r²SCAN+D3(BJ) run on LaSc3O6 (R3), neutral Cu interstitial, 40-atom cell finished: net magnetic moment of the simulation cell (spin only) = 1 μ_B, largest atomic spin magnetic moment = 0.244 μ_B
r²SCAN+rVV10 run on zinc-blende ZnO, substitutional Fe impurity at the Zn site (Fe_Zn), 1 in 16 (remark: doubtful: the moment doesn't fit the electron count, so bands are partly filled on this k-mesh) finished: net magnetic moment of the simulation cell (spin only) = 4.477 μ_B, largest atomic spin magnetic moment = 3.638 μ_B
r²SCAN+rVV10 run on W3MoS5Te3 (P3m1, no. 156), neutral Te vacancy defect (v_Te) (site 1 of 3), 36-atom cell (remark: doubtful) finished: net magnetic moment of the simulation cell (spin only) = 0.103 μ_B, largest atomic spin magnetic moment = 0.030 μ_B
DFT-PBEsol run on KBa2O6I (R-3), neutral F interstitial, 30-atom cell finished: net magnetic moment of the simulation cell (spin only) = 1 μ_B, largest atomic spin magnetic moment = 0.441 μ_B
DFT (r2SCAN) run on BaGeOsO6 (P312, no. 149), neutral Cu in an interstitial position (Cu_i), 27-atom cell finished: net magnetic moment of the simulation cell (spin only) = 5.002 μ_B
r²SCAN+rVV10 run on FeOBr (P2/c, no. 13), neutral native Br interstitial (Br_i), 24-atom cell (remark: doubtful: the moment doesn't fit the electron count, so bands are partly filled on this k-mesh) finished: net magnetic moment of the simulation cell (spin only) = 0.560 μ_B, largest atomic spin magnetic moment = 3.828 μ_B
DFT-PBEsol run on CoSb2O3Br2, substitutional Pb impurity at the Sb site (Pb_Sb) in a sheet, 25% Pb (remark: not the ground state) finished: net magnetic moment of the simulation cell (spin only) = 7 μ_B, largest atomic spin magnetic moment = 2.559 μ_B
r²SCAN+rVV10 run on RaFeTeO6 (P312, no. 149), neutral native Fe interstitial (Fe_i), 27-atom cell (remark: doubtful: the moment doesn't fit the electron count, so bands are partly filled on this k-mesh) finished: net magnetic moment of the simulation cell (spin only) = 18.71 μ_B, largest atomic spin magnetic moment = 3.870 μ_B
r²SCAN+rVV10 run on beta-Si3N4 (P63/m), Mn substituting for Si, 1 in 18 finished: net magnetic moment of the simulation cell (spin only) = 3 μ_B, largest atomic spin magnetic moment = 2.408 μ_B
DFT-PBEsol run on Mn3Al9Si (P63/mmc), Pb substituting for Al (13-fold site), 1 in 18 (remark: doubtful: the moment doesn't fit the electron count, so bands are partly filled on this k-mesh) finished: net magnetic moment of the simulation cell (spin only) = 6.115 μ_B, largest atomic spin magnetic moment = 1.224 μ_B
optB88-vdW run on monoclinic InVO4 (C2/m), Ti substituting for In (site 2 of 2), 1 in 4 finished: net magnetic moment of the simulation cell (spin only) = 0.999 μ_B, largest atomic spin magnetic moment = 0.719 μ_B
EV93 run on LiThNSe (R-3m), Pb substituting for Li, 1 in 8 (remark: doubtful: the moment doesn't fit the electron count, so bands are partly filled on this k-mesh) finished: net magnetic moment of the simulation cell (spin only) = 0.771 μ_B, largest atomic spin magnetic moment = 0.094 μ_B
DFT (r2SCAN) run on low-pressure Mg3BN3, substitutional Se impurity at the B site (Se_B), 25% Se (remark: doubtful) finished: net magnetic moment of the simulation cell (spin only) = 0.102 μ_B, largest atomic spin magnetic moment = 0.026 μ_B
DFT (r2SCAN) run on InSnVBr6 (P312, no. 149), substitutional Hg impurity at the In site (Hg_In), 1 in 6 finished: net magnetic moment of the simulation cell (spin only) = 11.01 μ_B, largest atomic spin magnetic moment = 2.262 μ_B
DFT (r2SCAN) run on weberite Sr2Sb2O7, neutral Sb vacancy defect (v_Sb) (site 1 of 2), 44-atom cell finished: net magnetic moment of the simulation cell (spin only) = 5 μ_B
DD-r²SCANH run on MgAl2O4 (I4_1/amd, no. 141), substitutional Pd impurity at the Mg site (Pd_Mg), 1 in 4 finished: net magnetic moment of the simulation cell (spin only) = 2 μ_B, largest atomic spin magnetic moment = 1.376 μ_B
DFT (r2SCAN) run on Ti3GeO8 (Cmmm, no. 65), neutral Ti vacancy defect (v_Ti) (site 2 of 2), 24-atom cell finished: net magnetic moment of the simulation cell (spin only) = 3.996 μ_B, largest atomic spin magnetic moment = 0.816 μ_B
DFT (r2SCAN) run on NaLiH2S2 (C2), I substituting for S, 1 in 8 (remark: doubtful) finished: net magnetic moment of the simulation cell (spin only) = 0.333 μ_B
DFT (r2SCAN) run on InCrS3, Sb substituting for S (next to 1 Cr and 2 In) in a sheet, 1 in 12 (remark: doubtful: the moment doesn't fit the electron count, so bands are partly filled on this k-mesh) finished: net magnetic moment of the simulation cell (spin only) = 12.33 μ_B, largest atomic spin magnetic moment = 3.079 μ_B
rVV10 run on AuI (Fddd, no. 70), substitutional Ni impurity at the Au site (Ni_Au), 1 in 16 finished: net magnetic moment of the simulation cell (spin only) = 1 μ_B, largest atomic spin magnetic moment = 0.753 μ_B
r²SCAN+rVV10 run on CaMnF5 (C2/c, no. 15), substitutional Zn impurity at the Mn site (Zn_Mn), 1 in 4 (remark: not the ground state) finished: net magnetic moment of the simulation cell (spin only) = 11 μ_B, largest atomic spin magnetic moment = 3.157 μ_B
DFT-PBEsol run on Ti4Rh3Co (P4/mmm, no. 123), substitutional vanadium impurity at the Ti site (13-fold site), 1 in 16 (remark: doubtful) finished: net magnetic moment of the simulation cell (spin only) = 4.83 μ_B
DFT (LDA) run on Sc3Ga2Al3N8 (P3m1, no. 156), neutral Al vacancy defect (v_Al) (site 3 of 3), 64-atom cell (remark: doubtful: the moment doesn't fit the electron count, so bands are partly filled on this k-mesh) finished: net magnetic moment of the simulation cell (spin only) = 1.414 μ_B, largest atomic spin magnetic moment = 0.522 μ_B
DFT (r2SCAN) run on Ba2MgF6 (P-3m1, no. 164), substitutional O impurity at the F site (O_F), 1 in 18 finished: net magnetic moment of the simulation cell (spin only) = 1 μ_B, largest atomic spin magnetic moment = 0.851 μ_B
DFT (r2SCAN) run on TiCo (Pm-3m, no. 221), substitutional W impurity at the Co site (W_Co), 1 in 16 (remark: doubtful) finished: net magnetic moment of the simulation cell (spin only) = 12.13 μ_B
r²SCAN+D3(BJ) run on RbK2P (Fm-3m, no. 225), substitutional S impurity at the P site (S_P), 1 in 8 (remark: doubtful) finished: net magnetic moment of the simulation cell (spin only) = 0.000 μ_B, largest atomic spin magnetic moment = 0.000 μ_B
hybrid DFT (HSE06) run on MnZnFe4O8 (F-43m, no. 216), substitutional Cd impurity at the Fe site (Cd_Fe), 1 in 8 finished: net magnetic moment of the simulation cell (spin only) = 44 μ_B, largest atomic spin magnetic moment = 4.289 μ_B
DFT-PBEsol run on KAgOsCl6 (P312), I substituting for Cl, 1 in 18 finished: net magnetic moment of the simulation cell (spin only) = 6 μ_B, largest atomic spin magnetic moment = 1.130 μ_B
DFT (r2SCAN) run on Mg3MnN3 (P-3, no. 147), neutral native Mg interstitial (Mg_i), 42-atom cell finished: net magnetic moment of the simulation cell (spin only) = 0.001 μ_B, largest atomic spin magnetic moment = 2.191 μ_B
MVS run on Co3Se4O10Cl2 (C2/m, no. 12), substitutional Cu impurity at the Co site (Cu_Co) (site 2 of 2), 1 in 6 finished: net magnetic moment of the simulation cell (spin only) = 16 μ_B, largest atomic spin magnetic moment = 2.772 μ_B
r²SCAN+D3(BJ) run on CdZrF6 (Fm-3m, no. 225), neutral Cd-on-Zr antisite defect (Cd_Zr), 32-atom cell finished: net magnetic moment of the simulation cell (spin only) = 2 μ_B, largest atomic spin magnetic moment = 0.322 μ_B
DFT (r2SCAN) run on Hf4ZrS4Se6, Sb substituting for Se (site 4 of 6) in a sheet, 16.7% Sb (remark: doubtful) finished: net magnetic moment of the simulation cell (spin only) = 0.278 μ_B, largest atomic spin magnetic moment = 0.117 μ_B